First-principles data

a photodiode's simulation (drift-diffusion, with HSE06's gap and AMSET on r2SCAN's bands) gives Ca2Ge3O8 (space group No. 12) a photodiode cut-off frequency of 7.53 GHz, a bandwidth-efficiency product of 7.53 GHz, a photocurrent density at saturation of 667.7 A/cm² and a quantum efficiency under 193 nm illumination of 100 %. r2SCANh predicts that BaCaTi2O6 (space group P4/mmm) has an enthalpy of formation of -3.42 eV atom⁻¹. r²SCAN gives F5Rb2V (space group No. 123) a density of 3.44 g/cc and an energy above the convex hull of competing phases of -17 meV atom⁻¹. PBEsol predicts that chalcopyrite CdSb2Sn has a magnetic moment of 0.00 μB per atom.